ordered Zr<sub>0.5</sub>Ti<sub>0.5</sub>Si (Pmn2<sub>1</sub>, no. 31), -4.5% axial strain in the [010] direction; TPSS; computed band gap: 0.00 eV
hexagonal Ta<sub>2</sub>N (P-31m, no. 162); PBEsol; volume: 13.1 Å³/atom
MgZnSn<sub>4</sub>O<sub>10</sub> (Amm2, no. 38), +2% (001) biaxial strain; r2SCAN (remark: doubtful); hole mass (harmonic mean over directions): 1.674 m_e
CrCS (Pmn2<sub>1</sub>, no. 31), -1.5% uniaxial deformation along [001], cell otherwise fixed; LDA; density of states within about 0.2 eV of the Fermi level: 0.624 states/eV per atom
In<sub>3</sub>Te<sub>2</sub>S (P-3m1, no. 164); PBE; density of states within about 0.2 eV of the Fermi level: 0.445 states/eV per atom
ordered NiSi<sub>0.75</sub>Ge<sub>0.25</sub> (Pm, no. 6), +3% uniaxial deformation along [100], cell otherwise fixed; PBEsol (remark: doubtful: the k-mesh, or the interpolation on it, may be too coarse); density of states within about 0.2 eV of the Fermi level: 0.265 states/eV per atom
Cr3Si (Fm-3m); r2SCAN (remark: doubtful); formation energy: -0.12 eV/atom; vs experiment: Cr3Si (Pm-3n): formation enthalpy = -33 kcal/mol, or -0.358 eV/atom (298 K)
Sn<sub>3</sub>Ge<sub>2</sub>SiN<sub>8</sub> (Pm, no. 6), -2% (001) biaxial strain; PBE0@PBE; computed smallest direct gap: 3.113 eV
IrPt<sub>2</sub>PdSi<sub>4</sub> (Pm, no. 6), +1% (001) biaxial strain; PBE; density of states within about 0.2 eV of the Fermi level: 0.249 states/eV per atom; energy relative to the unstrained cell: 2.607 meV/atom; mean in-plane stress, positive in tension: 2.755 GPa
HfNb (Cm, no. 8); PET-MAD-S 1.6 (machine-learned potential); lowest optical phonon at the zone centre (negative if imaginary): 45.08 cm⁻¹
InSb<sub>3</sub>Se<sub>3</sub>Te<sub>3</sub>, 2D form; LDA (remark: doubtful); electron affinity: 4.94 eV
Cs<sub>2</sub>Te (Fm-3m, no. 225); r²SCAN+D4; shear modulus (Hill average): 3.93 GPa; Young's modulus (Hill average): 10.66 GPa; elastic constant C11: 18.06 GPa; elastic constant C12: 9.34 GPa; elastic constant C44: 3.67 GPa